DFT results

At the HSE06-D3(BJ)//r²SCAN+rVV10 level, the reaction Ru(dmbd)(CO)3 → Ru(dmbd)(CO)2* + CO (Ru(dmbd)(CO)3 = tricarbonyl(2,3-dimethylbutadiene)ruthenium) on F-terminated amorphous HfO₂ (6.7 F nm⁻²) (1.19 nm² periodic slab model) (remark: not checked against measurements; one patch of a glass that a learned potential made; the slab has a lower form) shows an E(adsorbed products) − E(separated reactants) of -0.26 eV, a ΔE_rxn (separated reactants → separated products) of 0.22 eV and a desorption energy of the gaseous by-product of 0.48 eV.